Computed values

TiIr2Ga in I4/mmm, tetragonal; DFT-PBEsol; density of states within about 0.4 eV of the Fermi level: 0.282 states/eV per atom; shear modulus (Hill average): 113.6 GPa; Young's modulus (Hill average): 296.7 GPa; elastic constant C11: 366.8 GPa; elastic constant C12: 204.7 GPa; elastic constant C13: 194.3 GPa
MnFe5CoNi5 in P4mm; DFT-r2SCAN (remark: doubtful: it relaxed to a cell whose proportions differ from the given one's by over 8%); density of states within about 0.4 eV of the Fermi level: 0.677 states/eV per atom; spin polarisation near the Fermi level: -55.72 %; largest spin moment on one atom: 3.523 μB